{"formula": "AuZn", "sg": "P213", "case": "neutral Au vacancy, 32-atom cell", "xc": "DFT-r2SCAN", "mean outward shift of the defect site's first shell of neighbours [Å]": -0.125, "largest shift of a host atom [Å]": 0.206}
{"formula": "monoclinic Sn3In8", "sg": "C2/m", "case": "(110) facet, t_film = 4.3 Å", "xc": "WC", "remark": "doubtful", "density of states within about 0.2 eV of the Fermi level [states/eV per atom]": 0.489}